DFT results

harmonic transition-state theory on rev-vdW-DF2 predicts that the reaction MoO2(acac)2* → MoO(acac)2* + O* on Mo(321) (acac: acetylacetonate) (remark: this method missed its lab check on barriers; the barrier may be far too high, as the path may not begin at the reactant's lowest pose) has a log10 of the forward rate constant in s⁻¹ (200 °C) of -2.9, a log10 of the forward rate constant in s⁻¹ (300 °C) of -0.1, a log10 of the forward rate constant in s⁻¹ (400 °C) of 1.8, a log10 of the backward rate constant in s⁻¹ (300 °C, per site at unit coverages) of -15.1 and a log10 of the reaction probability per collision from the gas (300 °C) of 0.0.
harmonic transition-state theory on rev-vdW-DF2 predicts that CH₃NC(CH₂)NCH₃* + O* -> CH₃NC(CH₂)NCH₂* + OH* on Ru (101̄1) (remark: this method missed its lab check on barriers) has a log10 of the forward rate constant in s⁻¹ (200 °C, per site at unit coverages) of -0.4, a log10 of the forward rate constant in s⁻¹ (300 °C, per site at unit coverages) of 1.9, a log10 of the forward rate constant in s⁻¹ (400 °C, per site at unit coverages) of 3.5 and a log10 of the backward rate constant in s⁻¹ (300 °C, per site at unit coverages) of 4.9.